{"formula": "(110)-oriented silicon in which every top surface atom carries one H atom", "case": "etch step (*Si)(*SiH)2SiH + Cl2(g) → (*Si)(*SiH)2SiCl + HCl(g) (Cl2 replacing H), 1.25 nm² surface cell", "xc": "r2SCAN+rVV10", "length of the new silicon–chlorine bond in the reaction product [angstrom]": 2.09}
{"formula": "NH2/NH-terminated β-Si3N4(0001) (6.0 NH2/nm², 6.0 NH/nm²)", "case": "etch step (*N)2(*NH)SiH + HCl(g) → (*N)2(*NH)SiCl + H2(g) (HCl replacing H), 1.50 nm² surface cell", "xc": "r2SCAN+rVV10", "length of the new silicon–chlorine bond in the reaction product [angstrom]": 2.10}
{"formula": "Si0.5Ge0.5(100)-(2×1), with one Cl on each dimer atom", "case": "etch step Cl(g) → Cl (on its neighbour Si), with the surface's Ge-Si parted (the first reaction of Cl• near the Ge-Si dimer bond of (*Si)2(*SiCl)GeCl), starting geometry around one Si atom: Si-Cl bond of 2.04 Å, Si-Ge bonds of 2.38, 2.39 and 2.46 Å, in a cell of 1.22 nm²", "xc": "r2SCAN+rVV10", "remark": "a structure isn't fully relaxed; its electronic state is in doubt; one random arrangement of the alloy", "r(Si–Cl) for the newly formed bond, product [angstrom]": 2.09}